First-principles data

Compound; Symmetry; Theory; Remark; Formation energy [eV/atom]
CaV2O4; Fd-3m; DFT (PBEsol); -; -2.5
Ni5Ti; Cmmm; DFT (r2SCAN); -; -0.3
C3Si2Ti; Pmm2; DFT (PBEsol); -; -0.1
chalcopyrite BCuS2; -; DFT (LDA); -; -0.5
strontium orthostannate (Sr2SnO4); Pbam; DFT (PBEsol); -; -2.5
CMoNTi; I-4m2; DFT (PBEsol); -; -0.8
PtS5SeSn2; P3m1; DFT (LDA); doubtful: it includes the strain energy of another functional's geometry; -0.5
KHI2; C2/c; DFT (PBEsol); -; -0.9